Task: estimate the PBEsol on HSE06 geometries result for Ge on In's site next to interstitial F in bixbyite In2O3 in Ia-3 (charge +1, spin 1/2, on the In site with 6 O at a mean 2.18 Å, about C1 symmetry, nucleus: In with 6 O at 2.10 to 2.37 Å, 2.37 Å from the atom with the most spin) (remark: a lower, rearranged state exists).
Answer: quadrupolar coupling constant CQ of ¹¹⁵In -179 MHz and integrated spin magnetization in the atom's Voronoi volume -0.003 electrons